DFT results

The Cu_{Si} defect in 4H-SiC (4H polytype, charge -2, spin 1/2, on the hexagonal site of Si, about Cs symmetry, nucleus: C with 4 Si at 1.88 to 1.90 Å, 4.76 Å from the atom with the most spin, mean of 4 alike) was studied in PBEsol on HSE06 geometries, where its isotropic ¹³C hyperfine coupling a equals 3.40 MHz, its axial ¹³C hyperfine coupling b (A∥ = a + 2b) equals 1.30 MHz and its net spin on the atom (in its Voronoi cell) equals 0.011 electrons.